Calculated properties

Q: What does r²SCAN+rVV10 give for a surface Si atom (bonded to 4 O; 2.4 Å below the surface's top heavy atom; one of 4 alike) of α-cristobalite SiO2(101) with 4.9 NH2 per nm² (remark: one of several forms of this termination; the surface is metastable, as it has a lower form)?
A: The shortest Si–O bond is 1.61 Å and the length of the longest silicon–oxygen bond is 1.62 Å.